First-principles data

BEEF-vdW gives monoclinic YLu$_{3}$As$_{2}$SbBi in Pm (remark: doubtful: it includes the strain energy of another functional's geometry) an enthalpy of mixing ΔH$_{mix}$ from the P2/m end members Lu$_{4}$As$_{2}$SbBi and Y$_{4}$As$_{2}$SbBi of 0.406 meV/atom.